Simulation summary

D022 ZrAl3(100) [I4/mmm], 4.0 Å film; DFT (PBE); average nearest-neighbour interatomic distance 2.738 Å; slab thickness between the outermost nuclei 2.258 Å; shortest interatomic distance d_min 2.702 Å
w-BN(10-10), 6.6 Å film; r2SCAN meta-GGA; average nearest-neighbour interatomic distance 1.419 Å; slab thickness between the outermost nuclei 6.904 Å; shortest interatomic distance d_min 1.419 Å
HfPtSi(001) [Pnma], 7.6 Å film; DFT (PBE); average nearest-neighbour interatomic distance 2.565 Å; slab thickness between the outermost nuclei 6.122 Å; shortest interatomic distance d_min 2.448 Å
tetragonal zircon BiVO4 [I41/amd], (110) surface, 5.2 Å film; DFT (PBE); average nearest-neighbour interatomic distance 1.812 Å; slab thickness between the outermost nuclei 4.539 Å; shortest interatomic distance d_min 1.664 Å
delta-GaSe [P63mc], sheet, 3 layers; r2SCAN+D3(BJ); average nearest-neighbour interatomic distance 2.444 Å; out-of-plane distance between the outermost atoms 20.88 Å; avg. interlayer spacing 8.065 Å
Ag3In2BiO6(010) [C2/m], 10.2 Å film; DFT (PBEsol); average nearest-neighbour interatomic distance 2.078 Å; slab thickness between the outermost nuclei 8.617 Å; shortest interatomic distance d_min 2.015 Å
Zr2Ta3(0001) [R-3m], 14.6 Å film; DFT (PBEsol); average nearest-neighbour interatomic distance 2.762 Å; slab thickness between the outermost nuclei 13.46 Å; shortest interatomic distance d_min 2.662 Å
LiCoOSe(11-20) [R3m], 6.3 Å film; DFT (PBEsol); average nearest-neighbour interatomic distance 1.950 Å; slab thickness between the outermost nuclei 5.643 Å; shortest interatomic distance d_min 1.814 Å
AuAlAsBr(010) [Cc], 9.1 Å film; DFT (PBEsol); average nearest-neighbour interatomic distance 2.422 Å; slab thickness between the outermost nuclei 8.544 Å; shortest interatomic distance d_min 2.356 Å
Zn2SeTe(11-20) [P3m1], 8.3 Å film; DFT (PBEsol); average nearest-neighbour interatomic distance 2.446 Å; slab thickness between the outermost nuclei 6.956 Å; shortest interatomic distance d_min 2.370 Å
PbBr2 [Pnma], freestanding sheet, 3 layers; rev-vdW-DF2; average nearest-neighbour interatomic distance 3.048 Å; out-of-plane distance between the outermost atoms 16.58 Å; avg. interlayer spacing 6.585 Å
AlCu [P21/m], (010) surface, 8.1 Å film; DFT (PBEsol); average nearest-neighbour interatomic distance 2.449 Å; slab thickness between the outermost nuclei 7.072 Å; shortest interatomic distance d_min 2.356 Å
GaAlO3 [R-3], (11-20) surface, 4.9 Å film; DFT (PBEsol); average nearest-neighbour interatomic distance 1.835 Å; slab thickness between the outermost nuclei 4.224 Å; shortest interatomic distance d_min 1.755 Å
VO2(R), (001) slab, 5.6 Å film; DFT (PBEsol); average nearest-neighbour interatomic distance 1.775 Å; slab thickness between the outermost nuclei 4.414 Å; shortest interatomic distance d_min 1.741 Å
LaY2LuO6(11-20) [P3m1], 3.7 Å film; DFT (PBEsol); average nearest-neighbour interatomic distance 2.124 Å; slab thickness between the outermost nuclei 2.179 Å; shortest interatomic distance d_min 2.049 Å
SrCuNiAs2 [I-4m2], (100) surface, 4.1 Å film; DFT (PBEsol); average nearest-neighbour interatomic distance 2.453 Å; slab thickness between the outermost nuclei 3.090 Å; shortest interatomic distance d_min 2.321 Å
InGaS3(10-10) [R32], 5.5 Å film; DFT (PBEsol); average nearest-neighbour interatomic distance 2.297 Å; slab thickness between the outermost nuclei 6.542 Å; shortest interatomic distance d_min 2.144 Å
wurtzite AlSb(10-10) [P63mc], 3.8 Å film; DFT (PBEsol); average nearest-neighbour interatomic distance 2.630 Å; slab thickness between the outermost nuclei 1.993 Å; shortest interatomic distance d_min 2.630 Å
PtPdGe2 [Pmc21], (010) surface, 6.3 Å film; DFT (PBE); average nearest-neighbour interatomic distance 2.477 Å; slab thickness between the outermost nuclei 4.832 Å; shortest interatomic distance d_min 2.437 Å
CaV2As2 [P-3m1], (11-20) surface, 7.9 Å film; DFT (PBE); average nearest-neighbour interatomic distance 2.500 Å; slab thickness between the outermost nuclei 6.454 Å; shortest interatomic distance d_min 2.156 Å
CoPtNiAl3(010) [Amm2], 6.2 Å film; DFT (PBEsol); average nearest-neighbour interatomic distance 2.467 Å; slab thickness between the outermost nuclei 4.401 Å; shortest interatomic distance d_min 2.411 Å
InGa3AlP5(11-20) [R3m], 3.9 Å film; r2SCAN meta-GGA; average nearest-neighbour interatomic distance 2.306 Å; slab thickness between the outermost nuclei 2.721 Å; shortest interatomic distance d_min 2.278 Å
VNi3Te8 [C2/m], freestanding sheet, 1 layer; rVV10; average nearest-neighbour interatomic distance 2.620 Å; out-of-plane distance between the outermost atoms 3.296 Å; lattice parameter a 3.769 Å; unit-cell edge length b 12.97 Å
Mn2B(101) [I4/mcm], 4.8 Å film; DFT (PBE) (remark: doubtful); average nearest-neighbour interatomic distance 2.072 Å; slab thickness between the outermost nuclei 3.444 Å; shortest interatomic distance d_min 2.005 Å